First-principles data

1. gaseous Mo(MeCp)(CO)(NO)⁺, doublet, cation of: carbonyl(methylcyclopentadienyl)(nitrosyl)molybdenum: ωB97X-D3(BJ) shortest Mo–C bond length (central atom to ligand) 2.102 Å, max. central atom-ligand distance d(Mo-C) 2.448 Å, distance between the molybdenum and nitrogen atoms 1.794 Å, C-Mo-MeCp angle 117 degrees, θ(C–Mo–N) 90 degrees, MeCp-Mo-N angle 122 degrees
2. gaseous Mo(CO)2(N2)⁺, quartet, cation of: dicarbonyl(dinitrogen)molybdenum: ωB97X-D3(BJ) (remark: a ground state's spin is unsure) shortest Mo–C bond length (central atom to ligand) 2.017 Å, max. central atom-ligand distance d(Mo-C) 2.081 Å, center–ligand internuclear distance R(Mo–N) 2.221 Å, C–Mo–C angle 88 degrees, smallest angle between Mo–C and Mo–N bonds at the same Mo atom 94 degrees, largest C–Mo–N bond angle 178 degrees